Computed values

An O atom (neighbours Zn at 1.89 Å (which has 3 O), Zn at 1.96 Å (4 O), Zn at 2.00 Å (4 O), Zn at 2.10 Å (4 O); 2.46 Å from the defect) at an O vacancy (charge +2; the missing O was bonded to 1 In, 1 Ga and 2 Zn; nearest metals Ga at 1.9 Å, Zn at 2.3 Å, Zn at 2.3 Å, In at 2.8 Å and Zn at 3.4 Å) in a-InGaZnO (In:Ga:Zn = 1:3:2) (1 eV broadening applied, energy calibrant: measured ZnO peak) was studied in LAK with a full core hole on r2SCAN geometries (remark: such values missed their lab check; a learned potential made the glass), where its O K-edge XANES onset energy at σ = 0.25 Mb equals 531.87 eV, its O K-edge absorption centroid position in the 528–548 eV window equals 538.54 eV, its E_peak (O K-edge XAS, peak 1 of 3) equals 533.5 eV, its energy of the 2nd of 3 maxima in the oxygen K-edge X-ray absorption spectrum equals 536.2 eV and its O K-edge photoabsorption peak location (no. 3 of 3) equals 546.8 eV. Within r2SCAN+rVV10, the reaction O-H* + O-SiH2(NEt2)* → (O)2SiH2* + HNEt2 (later ligand exchange; following O-H* + SiH2(NEt2)2 → O-SiH2(NEt2)* + HNEt2; the grafted Si is bonded to one O of the surface) on hydroxylated α-Al₂O₃(0001) surface (15.3 bridging OH nm⁻²) (1.37 nm² supercell) (remark: not checked against measurements) is found to have a best-site reaction energy, products separated of 0.46 eV. Within r2SCAN with HSE06 band edges, Re on Zn's site in MgZn7Se8 in F-43m (an ordered alloy, on the 4b site with 4 Se neighbours at a mean 2.47 Å) is found to have a q_min (lowest stable charge state) of 0.00 e. An O atom (of a hydroxyl; neighbours Zn at 2.00 Å (which has 4 O), Zn at 2.04 Å (4 O), In at 2.46 Å (6 O); H at 0.995 Å; 1.0 Å from the defect) at interstitial H (charge +1; as a hydroxyl; nearest metals Zn at 2.5 Å, Zn at 2.5 Å, Zn at 2.6 Å, In at 2.7 Å and In at 3.2 Å) in amorphous In-Ga-Zn oxide (In:Ga:Zn = 2:1:3) was studied in r2SCAN with a full core hole (remark: such values missed their lab check; a learned potential made the glass; includes a lasting rearrangement of the glass), where its shift in the O K-edge absorption threshold with respect to the same atom without the defect equals 1.87 eV and its O K-edge NEXAFS centroid shift referenced to the same atom without the defect equals 1.17 eV. Within r2SCAN + T-matrix and Boltzmann transport, interstitial Al in wurtzite ZnO in P63mc (charge +3, no free-carrier scattering, 1e20 defects/cm³, averaged over directions) (remark: this method missed its lab check on dopants that give free carriers; the defect's scattering is probably a little low; rough, as an atom is too loosely held to be harmonic; its structure depends on the supercell's size) is found to have a phononic thermal conductivity k_ph at 200 K of 25.6 W/mK, a phononic thermal conductivity k_ph at 400 K of 16.0 W/mK and a phononic thermal conductivity k_ph at 600 K of 11.6 W/mK. Within rev-vdW-DF2, SiH₃Cl adsorbate on tetragonal MoSi₂(112) (Si termination) precovered with C₆H₆ at 1.8 nm⁻² (supercell area of 1.65 nm²) (remark: this method missed its lab check on clean surfaces; the clean surface's cell may differ in width) is found to have an adsorption energy penalty vs. the clean surface (positive = weaker binding) of -0.09 eV. Within r2SCAN+rVV10, lithium- and aluminum-codoped wurtzite ZnO, with 16.7% and 16.7% of cation sites occupied, respectively (zero stress, one Zn₃₂Li₈Al₈O₄₈ SQS supercell, coherent switching path through the planar layered-hexagonal structure) is found to have a transition-state volume per cation of 21.48 Å^3, a c/a (TS) of 1.311 and a theoretical energy band gap (at the transition state) of 1.47 eV. Within r²SCAN, a Zn atom (bonded to 5 O; 3.75 Å from the defect) at an O vacancy (charge 0; the missing O was bonded to 1 In, 1 Ga and 2 Zn; nearest metals Ga at 1.7 Å, Zn at 2.0 Å, In at 2.4 Å, Zn at 2.5 Å and Ga at 3.2 Å) in a-InGaZnO (In:Ga:Zn = 3:2:1) (remark: not checked against measurements; a learned potential made the glass; with the core hole its sign may differ) is found to have an initial-state zinc 1s core-electron binding energy minus its mean value in the film without defects of -0.04 eV and a Zn 1s BE shift (initial state only, same atom, defective minus pristine) of 0.01 eV. A Si atom (in C4H12NSi; bonded to 2 H and N, and to O of the surface) of the adsorbed product of the step O-H* + SiH2(NEt2)2 → O-SiH2(NEt2)* + HNEt2 on hydroxylated bixbyite In₂O₃(111) surface with 3.4 bridging OH groups per nm² (surface concentration Γ = 0.56 nm⁻²) was studied in r2SCAN ΔSCF on r2SCAN+rVV10 geometries (remark: its lab check passed, but had no case like this; the product may have lower forms), where its Si 2p3/2 binding energy (referenced to the vacuum level of the adsorbate-free surface, calibrated to one measured line) equals 105.24 eV. An O atom (neighbours In at 2.09 Å (which has 4 O), In at 2.10 Å (5 O), Ga at 2.10 Å (5 O), In at 2.15 Å (6 O); 2.67 Å from the defect) at an O vacancy with one H 2.2 Å away (charge -1; as H on metal; the missing O was bonded to 4 In; the metals nearest to the vacant site are In at 1.8 Å, In at 2.0 Å, In at 2.4 Å, In at 2.6 Å and In at 3.7 Å) in a-InGaZnO (In:Ga:Zn = 3:1:1) was studied in LAK ΔSCF on r2SCAN geometries (remark: not checked against measurements; a learned potential made the glass; it may ionize in a larger cell; metals trap two of the electrons, and in HSE06 such forms are almost never as stable as charge +1; without the cell's charged background, about 0.2 eV higher per unit of positive charge), where its O 1s binding energy relative to the average for oxygen in the defect-free film equals -0.24 eV. Within r2SCAN+rVV10//rev-vdW-DF2, bond scission in HCOOH* to give HCO* and OH* on Rh(211) with a pre-existing CH₂CHCH₂ adlayer of density 2.8 nm⁻² (supercell area of 1.07 nm²) (remark: the same calculation in rev-vdW-DF2 missed its lab check on clean surfaces' barriers; an adsorbed state may be short-lived; the layer rearranges into a higher form than its reference, and a lower one may exist; the slab's lower magnetic state isn't used) is found to have a reverse barrier referenced to the products adsorbed separately of 1.07 eV. Within r2SCAN molecular dynamics, the recoil ejection of Hf from the surface of rearranged form of bare monoclinic HfO2(001) (kick 50° from the outward normal at a random open azimuth to the Hf atom, which has 5 Hf-O bonds to the surface and lies 0.92 Å below the highest atom, 1.06 nm² cell at 0 K) (remark: not checked against measurements) is found to have an est. post-escape outward K.E. of HfO₂ (recoil energy 43.3 eV) of 0.60 eV, an est. post-escape outward K.E. of HfO₂ (recoil energy 45.68 eV) of 0.22 eV and an est. post-escape outward K.E. of HfO₂ (recoil energy 51.12 eV) of 4.60 eV. Within r2SCAN+rVV10, the band of the bend of CH bonded to two C and Ru (mixed with the C-C stretch of CH bonded to two C and Ru; the 4th highest in wavenumber of 6 such; 2 modes per cell) at the reacting site after the step RuCp2 → Ru(C5H5)* + C5H5* on bare Ta(110) (1.2 nm² cell) (remark: such values missed their lab check in r2SCAN+rVV10; the product may have lower forms) is found to have a harmonic vibrational frequency (intensity-weighted average) of 1020 cm⁻¹ and a harmonic frequency ω of the deuterated analog (D for H) of 778 cm⁻¹. Within r2SCAN+rVV10, a single Fe adatom on clean InAs(110) (remark: functionals disagree on its spin) is found to have a shortest interatomic distance to As at the top of the lowest hopping barrier of 2.51 Å, a height h at the TS of the most favorable hop, above the top atom of the clean surface of -0.17 Å, a Bader charge at the transition state of the lowest-barrier hop of 0.49 e and an absolute value of the Hirshfeld-projected spin moment on the adatom, easiest-hop TS of 3.35 μB. gaseous V(NEtMe)3 (name: tris(ethylmethylamido)vanadium) was studied in binary-encounter-Bethe (BEB) theory on G0W0 levels//ωB97X-D3(BJ) (remark: not checked against measurements), where its electron-impact TICS at 8 eV equals 0.222 Å², its electron-impact TICS at 10 eV equals 1.47 Å², its electron-impact TICS at 12 eV equals 2.97 Å², its electron-impact TICS at 15 eV equals 7.02 Å², its electron-impact TICS at 20 eV equals 15.8 Å² and its electron-impact TICS at 30 eV equals 28.4 Å². the gas-phase reaction of Ir(CH₂CHCH₂)(CO)₃ with N₂H₄ giving the oxidative-addition product Ir(CH₂CHCH₂)(NH₂)₂(CO)₃ was studied in ωB97X-D3(BJ), where its Hirshfeld charge at the Ir center of the product equals 0.25 e. Interstitial Be diffusion in hexagonal hafnium in P6₃/mmc, #194 was studied in RPBE on r2SCAN geometries (remark: not checked against measurements; activation energies built on it missed their lab check), where its E_m along [001] equals 0.93 eV and its activation energy for migration in three dimensions equals 1.06 eV. Within CCSD(T)//ωB97X-D3(BJ), the gas-phase ion-pair formation e⁻ + SnMe3(NHMe) → SnMe3⁻ + NHMe⁺ (rearranged) + e⁻ (remark: not checked against measurements) is found to have a thermodynamic threshold energy at 0 K of 7.38 eV. Within r2SCAN on r2SCAN+rVV10 geometries, an isolated slab with 6 metal-atom layers built from bulk P42/nmc ZrO₂ in the (101) orientation (3.6 × 3.6 × 5.2 Å cell setting, bare surfaces, 1 Zr replaced by Be in the 2nd cation layer and 1 O removed from the slab per 45 Å² cell) (remark: the same calculation in r2SCAN+rVV10 missed its lab check; the doped film is only metastable; the doped film is only metastable with the dopants in the middle) is found to have a segregation energy of Be from the film's middle, negative if favorable of -0.885 eV per Be. H_i in a-SnO₂ (simulation cell of 156 atoms, sample ID 1, Fermi level at the conduction band bottom, energies vs. ½H₂) was studied in r²SCAN (remark: a learned potential made the glass; the activation energy is too high, to judge by measurements on In-Ga-Zn oxides), where its sum of the lowest formation energy and the long-range migration barrier, charge +1 equals -0.63 eV. An O atom (neighbours Ga at 1.88 Å (which has 4 O), Ga at 1.94 Å (4 O), Zn at 2.11 Å (4 O), Zn at 2.12 Å (4 O)) in a-GaZnO (Ga:Zn = 1:1) (non-defective cell, melt-quench realization 4, spectrum broadened by 1 eV, photon energies calibrated using the experimental ZnO peak) was studied in r2SCAN with a full core hole (remark: not checked against measurements; a learned potential made the glass), where its O K-edge XANES peak height (absolute cross section, peak 1 of 2) equals 1.31 Mb and its absolute height of the 2nd of 2 peaks in the oxygen K-edge absorption spectrum equals 0.58 Mb. the gas-phase dissociative ionization e⁻ + Co(CO)2(NO)(SMe2) → Co(CO)2(NO)⁺ + Me2S + 2 e⁻ was studied in PBE0-D3(BJ)//ωB97X-D3(BJ) (remark: not checked against measurements), where its thermodynamic threshold energy at 0 K equals 8.73 eV. α-Ga2O3 (R-3c) with Sb on 1.56% of the Ga sites (6.5×10²⁰ cm⁻³) (periodic array of neutral dopants, at the undoped r2SCAN lattice, no spin-orbit coupling) was studied in TASK on r2SCAN geometries (remark: not checked against measurements; other states lie between the host-like edges), where its theoretical E_LUMO − E_HOMO of the doped cell over the sampled k-points equals 1.920 eV. Ba-substituted perovskite SrTiO₃ (4 Ba on Sr sites per 8 formula units) (one quasi-random cell, (111) film at -2% biaxial strain, space group Cc, pseudocubic axes a ≤ b ≤ c) was studied in r2SCAN+rVV10 (remark: this method missed its lab check; functionals disagree on whether it's polar; for one orientation of the dopants; the cell is polar, so this may be a frozen ferroelectric's response; r2SCAN+rVV10 missed a lab check of how strain shifts anatase's soft mode; omits the quantum motion that keeps real SrTiO3 non-polar), where its soft phonon frequency for polarization along a equals 135 cm⁻¹, its ω_soft (E ∥ b) equals 135 cm⁻¹, its soft TO mode frequency for E ∥ c equals 100 cm⁻¹, its Δε_soft/ε_ion along a equals 0.13, its soft-mode fraction of the ionic dielectric constant along b equals 0.13 and its soft-mode dielectric strength normalised to the sum over all polar phonons (E ∥ c) equals 0.18.